First-principles data

Within r2SCAN, copper iron sulfide (Cu3FeS4) [I-42m, no. 121] is found to have a density of 4.41 g/cm³, an energy above competing phases of 5 meV/atom, a cohesive energy of 3.93 eV/atom and a states at Fermi level of 0.47 per eV per atom. In the lab, Cu3FeS4 (idaite) shows a density of 4.2 g/cm³ (specific gravity).
Within r2SCAN, Na2Au [I4/mcm] is found to have a density of 5.40 g/cm³, an energy above competing phases of -13 meV/atom, a cohesive energy of 2.14 eV/atom and a states at Fermi level of 0.29 per eV per atom.
Pb2AsTe4 [C2/m, no. 12] was studied in r²SCAN+rVV10, where its density equals 7.30 g/cm³, its energy above competing phases equals 154 meV/atom, its cohesive energy equals 2.88 eV/atom and its states at Fermi level equals 0.53 per eV per atom.
Bi3Ge6WO18 [P1] was studied in r2SCAN, where its density equals 5.85 g/cm³, its energy above competing phases equals 148 meV/atom and its cohesive energy equals 4.80 eV/atom.
Within r2SCAN, CdAlAsSe [R3m, no. 160] is found to have a density of 4.80 g/cm³, an energy above competing phases of 14 meV/atom and a cohesive energy of 3.20 eV/atom.
Within r2SCAN, low-cristobalite gallium phosphate is found to have a density of 3.27 g/cm³, an energy above competing phases of 8 meV/atom and a cohesive energy of 5.24 eV/atom. In the lab, it shows a density of 3.26 g/cm³ (orthorhombic (pseudotetragonal), metastable modification, X-ray density).
strontium copper fluoride (Sr2CuF6) [Cmce, no. 64] was studied in r²SCAN+rVV10, where its density equals 4.96 g/cm³, its energy above competing phases equals 25 meV/atom and its cohesive energy equals 4.94 eV/atom. When Sr2CuF6 (P-4b2) is measured, the density is 4.36 g/cm³ (X-ray density, X-ray powder diffraction).
Within r2SCAN, rock salt thorium mononitride [Fm-3m, no. 225] is found to have a density of 11.83 g/cm³, a cohesive energy of 7.09 eV/atom and a states at Fermi level of 0.51 per eV per atom. In experiments on it, the density is 11.9 g/cm³ and the cohesive energy is 1426 kJ/mol (heats of formation).
Within r2SCAN, cesium platinum carbide (Cs2PtC2) [P-3m1, no. 164] is found to have a density of 5.51 g/cm³, an energy above competing phases of -52 meV/atom and a cohesive energy of 4.63 eV/atom.
Within r2SCAN, copper nickel oxide (CuNi9O10) [P-1, no. 2] is found to have a density of 6.89 g/cm³, an energy above competing phases of 23 meV/atom and a cohesive energy of 4.81 eV/atom.
In5As3S3 [Pmm2, no. 25] was studied in r²SCAN+rVV10, where its density equals 4.82 g/cm³, its energy above competing phases equals 55 meV/atom and its cohesive energy equals 3.36 eV/atom.
the Y-Mn-Bi compound Y6MnBi2 [P-62m, no. 189] was studied in r²SCAN+rVV10, where its density equals 6.44 g/cm³, its energy above competing phases equals -48 meV/atom, its cohesive energy equals 4.44 eV/atom and its states at Fermi level equals 0.30 per eV per atom.